r²SCAN predicts that hexagonal Al₃AgLa₃Si₂ in P6̄2m, no. 189 has an average interband contribution to Im(ε) in the 800–2500 nm range of 34.

r²SCAN predicts that orthorhombic Ti₃CAs in Cmcm, no. 63 has an average interband contribution to Im(ε) in the 800–2500 nm range of 34.

r²SCAN predicts that tetragonal ordered Mg₀.₅Zn₂.₅Ga₄ in I4̄, no. 82 has an average interband contribution to Im(ε) in the 800–2500 nm range of 100.

r2SCAN+rVV10 gives monoclinic Bi₄ScLa₂Ca in P2/m, no. 10 an average interband contribution to Im(ε) in the 800–2500 nm range of 17.

r²SCAN predicts that PaFe2B6 in Immm has an average interband contribution to Im(ε) in the 800–2500 nm range of 33.

r²SCAN gives NiSiAsP2 in Cm an average interband contribution to Im(ε) in the 800–2500 nm range of 16.

r²SCAN gives orthorhombic ZnIr₂Zr₃ in Pmma, no. 51 an average interband contribution to Im(ε) in the 800–2500 nm range of 34.

r²SCAN gives monoclinic RhRu₅Ta₆ in C2/m, no. 12 an average interband contribution to Im(ε) in the 800–2500 nm range of 38.

r²SCAN gives tetragonal Ga₂Ir₂Co₂MnTi in P4̄m2, no. 115 an average interband contribution to Im(ε) in the 800–2500 nm range of 18.

r²SCAN gives tetragonal CrW₂V in P4/mmm, no. 123 an average interband contribution to Im(ε) in the 800–2500 nm range of 37.

r²SCAN gives orthorhombic RhTaB₂ in Pnma, no. 62 an average interband contribution to Im(ε) in the 800–2500 nm range of 44.

r2SCAN+rVV10 predicts that orthorhombic PtTaTe₅ in Cmcm, no. 63 has an average interband contribution to Im(ε) in the 800–2500 nm range of 22.

r²SCAN gives tetragonal SnZrTe in P4/nmm, no. 129 an average interband contribution to Im(ε) in the 800–2500 nm range of 10.

r²SCAN predicts that hexagonal SnNi₂Sr in P6₃/mmc, no. 194 has an average interband contribution to Im(ε) in the 800–2500 nm range of 8.3.

r²SCAN gives tetragonal GaVSc₂N in P4/mmm, no. 123 an average interband contribution to Im(ε) in the 800–2500 nm range of 20.

r²SCAN gives tetragonal AlNi₄Zr₂Si₃ in P4̄m2, no. 115 an average interband contribution to Im(ε) in the 800–2500 nm range of 28.